Simulation summary

* gold(I) chloride (AuCl) (No. 141): r2SCAN meta-GGA (remark: doubtful) ⟨d_NN⟩ 2.307 Å
* AgNi3N (No. 221), ε_biax = -3% in the (001) plane: PET-OMat-S (machine-learned potential) (remark: without LO-TO splitting) highest optical phonon frequency at Γ 605 1/cm
* Au2Nb (No. 191), under an applied pressure of 4 GPa: HSE06 hybrid DFT calculated energy band gap 0.00 eV
* TiGeO4 (I-4m2), -2% biaxial strain in the (001) plane: GLLB-SC calculated minimum direct band gap 4.848 eV
* Ga2Te3 (I41md): DFT (PBEsol) lowest ω_opt(Γ) (< 0 if imaginary) 26.66 1/cm
* Al2Ga3N2Sb3 (No. 160): HSE06 hybrid DFT formation energy 0.15 eV per atom
* LiPbNO (R3m): r²SCANh calculated energy band gap 0.63 eV
* TiZrSi (No. 46): DFT (PBEsol) (remark: without LO-TO splitting) highest optical phonon frequency at Γ 395 1/cm
* ZrSc3Sb2 (No. 115): HSE06 hybrid DFT DOS within ~0.2 eV of E_F 0.542 states/eV per atom
* RhSc6P2 (No. 189): PET-OMat-S (machine-learned potential) formation energy -0.90 eV per atom
* VCu3S3Se (No. 160): WC mean atomic volume 19.7 Å^3/atom
* Sn3SiO8 (No. 148): rigid-ion Morse (force field) polycrystalline shear modulus in the Voigt-Reuss-Hill approximation 111.8 GPa, VRH Young's modulus 291.6 GPa, elastic modulus C11 448.6 GPa, elastic modulus C12 188.1 GPa, elastic modulus C13 124.1 GPa, elastic modulus C33 468.1 GPa
* Al5As4Sb (No. 119): r2SCAN meta-GGA (remark: without LO-TO splitting) highest optical phonon frequency at Γ 383 1/cm
* ScRbTe2 (No. 166): DFT (PBEsol) elastic modulus C13 20.76 GPa, elastic modulus C33 59.57 GPa, elastic modulus C44 21.86 GPa, VRH Poisson's ratio 0.254, longitudinal sound velocity v_l (polycrystalline) 3.465 km/s, isotropic aggregate V_S 1.990 km/s
* CsRb2Ir3S6 (Cm), -2% biaxial strain in the (001) plane: HSE06 hybrid DFT mean atomic volume 21.0 Å^3/atom
* ZrTi3 (No. 187): DFT (PBEsol) (remark: doubtful) phonon resistivity ρ_ph perpendicular to c at room temperature 74.25 μΩ·cm, phonon-limited resistivity along the c axis at room temperature 146.6 μΩ·cm, dimensionless electron–phonon coupling λ_el-ph 0.746, mean free path of electrons at room temperature 2.023 nm